First-principles data

| crystal | system | functional | remark | closest W-Al separation at the solute atom [Å] | closest W-Cu separation at the solute atom [Å] | atoms-in-molecules (AIM) charge of the W solute atom [e] | Voronoi atomic volume of segregated W [Å^3] |
|---|---|---|---|---|---|---|---|
| W-for-Cu substitution at the Al-terminated θ-CuAl$_2$(001) ∥ 2L graphene CSL interface | lowest-energy site, 1 solute per 1.08 nm², 3:20 surface-cell match, 15° rotation, graphene strained 3.5% and -0.4% | r2SCAN+rVV10 | an idealized interface, with no sites tried inside the graphene | 2.54 | 2.61 | -3.69 | 15.1 |